First-principles data

r2SCAN+rVV10 gives hexagonal NaLiS [P-62m, #189] a formation energy of -1.37 eV per atom.
DFT (r2SCAN) predicts that CaMgO2 [Fd-3m] has a formation energy of -3.00 eV per atom.
DFT (r2SCAN) predicts that Pd2O(SO4) [I41/a] has a formation energy of -0.91 eV per atom.
r2SCAN+U predicts that triclinic Ca3Mg2Fe(CO3)6 [P-1, #2] has a formation energy of -2.30 eV per atom.
DFT (r2SCAN) predicts that orthorhombic NbMnAs [Pnma, #62] has a formation energy of -0.53 eV per atom.
DFT (r2SCAN) gives rhombohedral Sr3YMoO6 [R-3c, #167] a formation energy of -2.94 eV per atom.
DFT (r2SCAN) gives La4YTi4N10 [I4mm] a formation energy of -1.69 eV per atom.
DFT (r2SCAN) gives LaGa3O6 [I41/acd] a formation energy of -2.42 eV per atom.
DFT (r2SCAN) predicts that hexagonal PrGaAl [P-6m2, #187] has a formation energy of -0.69 eV per atom.
r2SCAN+rVV10 gives tetragonal Tl2Cd3Te4 [P-4m2, #115] a formation energy of -0.42 eV per atom.
r2SCAN+U predicts that monoclinic ZnNi2GeO5 [C2, #5] has a formation energy of -1.57 eV per atom.
DFT (r2SCAN) gives Ni2TaSi [P63/mmc] a formation energy of -0.53 eV per atom.
r2SCAN+rVV10 gives tetragonal CaLaN [P4/nmm, #129] a formation energy of -1.00 eV per atom.
DFT (r2SCAN) gives triclinic K3MgHf2Ti2Te10 [P-1, #2] a formation energy of -1.04 eV per atom.
DFT (r2SCAN) gives rhombohedral Ni3TlPbS2 [R-3m, #166] a formation energy of -0.36 eV per atom.
r2SCAN+U gives rhombohedral NiSc3O6 [R3, #146] a formation energy of -3.10 eV per atom.
hybrid DFT (HSE06) gives In(NO3)3 [R-3c] a formation energy of -0.47 eV per atom. Measurements on In(NO3)3 (phase not stated) find a formation enthalpy of -632 kJ/mol, or -0.504 eV/atom (298.15 K).
DFT (r2SCAN) predicts that monoclinic Sc2Ta3Ir5 [P2_1/m, #11] has a formation energy of -0.78 eV per atom.
r2SCAN+rVV10 gives trigonal Cu3Ge2Sb5 [P3, #143] a formation energy of 0.14 eV per atom.
DFT (r2SCAN) gives triclinic CuMgOF2 [P1, #1] a formation energy of -2.56 eV per atom.
r2SCAN+rVV10 predicts that monoclinic La2HfO4 [C2/m, #12] has a formation energy of -3.47 eV per atom.
DFT (PBEsol) gives TaOsC [P3] a formation energy of -0.31 eV per atom.
DFT (r2SCAN) predicts that orthorhombic Sc3B [Cmcm, #63] has a formation energy of -0.23 eV per atom.
DFT (r2SCAN) predicts that orthorhombic YWB4 [Cmmm, #65] has a formation energy of -0.63 eV per atom.